First-principles data

compound, symmetry, theory, magnetic moment [Bohr magnetons per atom]
Mg3O6Te, R-3, r2SCAN, 0.0